Calculated properties

With r2SCAN+SOC, we obtain for a neutral missing iridium atom (VIr) in ZnIr2Zr (Fm-3m, #225) (32-atom supercell) a density of states within about 0.4 eV of the Fermi level of 0.255 states/eV per atom. Calculations on ZnCaSrN2 (I4mm, #107) with DFT (r2SCAN) yield a mean electron mass of 0.38 m_e. Calculations on Ti3GeO8 (P-4m2, #115) with hybrid DFT (HSE06) yield a calculated widest gap near the Fermi level of 3.593 eV and a calculated gap between filled and empty levels of 3.593 eV. With DFT (r2SCAN), we obtain for V substituting for Ti (site 1 of 4) in Ti4ZnAl11 (P4mm) (25% V) a density of states within about 0.4 eV of the Fermi level of 0.354 states/eV per atom. With B3LYP, we obtain for a neutral germanium-on-silicon antisite (GeSi) in ordered Ge0.5Si0.5O2 (P-421m, #113) (24-atom supercell) a calculated widest gap near the Fermi level of 5.382 eV and a calculated gap between filled and empty levels of 5.382 eV. With GW (G0W0@HSE06), we obtain for a sheet of AlAsSiS (P3m1) (2 layers) a calculated band gap of 2.47 eV. With SevenNet-0 (machine-learned potential), we obtain for copper on the silicon site (CuSi) in HfCo2Si2 (I4/mmm, #139) (site fraction 1/10) a substitution energy of 2.12 eV. With hybrid DFT (HSE06), we obtain for a neutral palladium-on-aluminum antisite (PdAl) (13-fold site) in Al6Pd5 (C2/m, #12) (supercell of 33 atoms, under aluminum-rich conditions) (remark: doubtful: it includes the strain energy of another functional's geometry) a defect formation energy of 2.68 eV. Calculations on AlGa5N5P (P1) with DFT (r2SCAN) yield an onset of strong absorption (10 per μm) of 3.829 eV, a reflectance at 589 nm of 20.48 %, a refractive index at 589 nm of 2.645, an extinction coefficient at 589 nm of 0.131, a refractive index at 193 nm of 2.736 and an extinction coefficient at 193 nm of 1.530. With DFT (r2SCAN), we obtain for a sheet of SrS2O6 (R3) (3 layers) (remark: doubtful: the cells may differ in a second way, such as a distortion that only some of them made, so their differences needn't come from the stated change) a calculated band gap of 6.31 eV. Calculations on Na2ScO6I (R-3) with hybrid DFT (HSE06) yield a calculated smallest direct gap of 4.498 eV. With DFT (LDA), we obtain for a neutral missing sulfur atom (VS) (site 2 of 5) in ZnCd5S5Te (P3m1, #156) (36-atom host supercell, chemical potentials taken from the elemental phases) (remark: doubtful: it includes the strain energy of another functional's geometry) a defect formation energy of 3.18 eV.